DFT results

Formula & Space group & Method & Result & measured \\
\hline
CsHf3ZrN5 & R3m & r2SCAN+rVV10 & density 10.02 g/cm³; energy above competing phases 43 meV/atom; cohesive energy 6.81 eV/atom; states at Fermi level 0.18 per eV per atom & - \\
GaSiU & Imma & DFT-r2SCAN & density 9.22 g/cm³; cohesive energy 4.75 eV/atom; states at Fermi level 0.513 per eV per atom & - \\
Co3KO6 & P-31m & r2SCAN+U & density 3.98 g/cm³; energy above competing phases 10 meV/atom & - \\
AgI & P63/mmc & r2SCAN+rVV10 & density 6.90 g/cm³; cohesive energy 2.56 eV/atom & AgI (phase not stated): cohesive energy 2.3 eV per atom; AgI (β): density 5.67 g/cm³ (β form or βγ mixture at ordinary temperature) \\